Calculated properties

According to r²SCAN+rVV10 on rescaled rev-vdW-DF2 geometries, Nb in place of one Si atom 2.7 Å below the Si-terminated IrSi(011) surface (axes b < a < c) (remark: the same calculation in rev-vdW-DF2 missed its lab check on pure metals; a whole plane shifted sideways, so it may depend on the slab's size) has a Nb_Si defect formation energy with chemical potentials from solid Nb and solid Si of 0.77 eV.
According to r²SCAN+rVV10 on rescaled rev-vdW-DF2 geometries, substitutional Sn at the Ti site 0.4 Å below the Si/Ti-terminated TiSi(210) surface (axes b < c < a, Sn relaxes off the site) (remark: the same calculation in rev-vdW-DF2 missed its lab check on pure metals) has a substitutional defect formation energy with chemical potentials from solid α-Sn and solid Ti of 2.12 eV and an energy of segregation from the corresponding site 5.1 Å deep to this site (negative if favorable) of -2.77 eV.
According to BEEF-vdW on rescaled rev-vdW-DF2 geometries, Si/Ti-terminated C54-TiSi2(131) with one Ti atom at 4.6 Å depth replaced by Sb (unit cell with a < b < c) (remark: the same calculation in rev-vdW-DF2 missed its lab check on pure metals) has an E_subst for Sb replacing Ti, with μ(Sb) = E(SbH3, gas) − (3/2)E(H2, gas) and μ(Ti) = E(solid Ti) per atom of 3.37 eV.
According to BEEF-vdW on rescaled rev-vdW-DF2 geometries, the Ru(10-11) slab with a single Pt-for-Ru substitution at 0.3 Å depth (remark: the same calculation in rev-vdW-DF2 missed its lab check on pure metals) has a Pt_Ru defect formation energy with chemical potentials from solid Pt and solid Ru of -0.69 eV and an energy of segregation from the corresponding site 4.4 Å deep to this site (negative if favorable) of -0.72 eV.
At the DFT-r2SCAN level, P substituting for Ru in amorphous Ru50Zr50 (arithmetic mean over sites) (remark: not checked against measurements; a learned potential made the glass) shows a substitutional defect formation energy (bulk P and bulk Ru reservoirs) of -1.59 eV.
At the RPBE on r²SCAN geometries level, Bi on W's site in amorphous W39Si23N38 (mean over sites) (remark: not checked against measurements; a learned potential made the glass) shows a substitutional defect formation energy (bulk Bi and bulk W reservoirs) of 2.59 eV.
According to DFT-r2SCAN, Nb substituting for Ta in amorphous Ta50Si20N30 (arithmetic mean over sites) (remark: not checked against measurements; a learned potential made the glass) has a substitutional defect formation energy (bulk Nb and bulk Ta reservoirs) of -0.17 eV.
At the RPBE on r²SCAN geometries level, Y substituting for Ti in amorphous Ti38B25N37 (arithmetic mean over sites) (remark: not checked against measurements; a learned potential made the glass) shows a substitutional defect formation energy (bulk Y and bulk Ti reservoirs) of 0.90 eV.
According to PBEsol on r²SCAN geometries, Ge substituting for Ta in amorphous TaB2 (arithmetic mean over sites) (remark: not checked against measurements; a learned potential made the glass) has a substitutional defect formation energy (bulk Ge and bulk Ta reservoirs) of 3.67 eV.
According to rev-vdW-DF2, substitutional Sn at a top-layer Si site of the Si/Ti-terminated Ti5Si3(0001) surface (remark: this method missed its lab check on pure metals) has a substitutional defect formation energy with chemical potentials from solid α-Sn and solid Si of 0.26 eV and an energy of segregation from the corresponding site 5.1 Å deep to this site (negative if favorable) of -1.21 eV.
According to PBEsol on r²SCAN geometries, Ti substituting for Nb in amorphous Ni60Nb40 (arithmetic mean over sites) (remark: not checked against measurements; a learned potential made the glass; only 2 sites gave a value) has a substitutional defect formation energy (bulk Ti and bulk Nb reservoirs) of -0.37 eV.
At the RPBE on r²SCAN geometries level, P substituting for Ta in amorphous Ru50Ta50 (arithmetic mean over sites) (remark: not checked against measurements; a learned potential made the glass; only 2 sites gave a value) shows a substitutional defect formation energy (bulk P and bulk Ta reservoirs) of 0.06 eV.